First-principles data

Within r²SCAN+rVV10, F$_{12}$Sb$_{2}$Sr [C2] is found to have a size of the Sb NMR quadrupolar coupling C$_{Q}$ of 66.7 MHz and a highest NQR transition frequency for Sb of 19.8 MHz. Within r2SCAN, CrFe$_{2}$Rh [I-4m2] is found to have a NN Cr–Fe separation of 2.62 Å and a NN Fe–Rh separation of 2.62 Å. Within r²SCAN+rVV10, Ag$_{4}$HfSe$_{4}$ [I-42m] is found to have a rate of change of the band gap with pressure of 32.9 meV/GPa, a calculated band-gap deformation potential dE_g/d ln V of -1.58 eV, a calculated change in the smallest direct energy gap per unit volumetric strain of -1.29 eV and a bulk modulus (K) of 48.1 GPa. Within r2SCAN, InMgO$_{4}$Rh [P4$_{1}$22] is found to have a shear elastic modulus of 52.5 GPa, a Young's modulus of elasticity of 143 GPa, a Poisson ratio (ν) of 0.36, a mass per unit volume of 6.23 g/cm^3, a bulk modulus (K) of 177 GPa and a universal anisotropy of 0.77. Within r2SCAN, Pt$_{2}$Ru [I4/mmm] is found to have a NN Ru–Pt separation of 2.70 Å. Ag$_{3}$Al$_{5}$ [Cm] was studied in r2SCAN, where its ω$_{p}$ equals 6.40 eV, its square root of the mean-square Fermi velocity equals 10.9 ×10⁵ m/s, its figure of merit ρ$_{0λ}$ equals 14.0 ×10⁻¹⁶ Ω m², its lowest Drude plasma frequency equals 6.28 eV, its plasma frequency along the direction where it is highest equals 6.58 eV and its resistivity × MFP along the best axis equals 12.5 ×10⁻¹⁶ Ω m². Within r2SCAN, Nb6MoNi [I4/mmm] is found to have a volume per atom of 16.8 Å^3/atom. Within GW (G0W0 from r²SCAN), holmium oxysulfate (Ho$_{2}$O$_{2}$(SO$_{4}$)) [C2/c] (remark: 4f levels left out) is found to have a calculated smallest valence-to-conduction band separation at the same k-point of 8.31 eV, a VBM quasiparticle weight Z of 0.79 and a quasiparticle weight at the conduction band minimum of 0.85.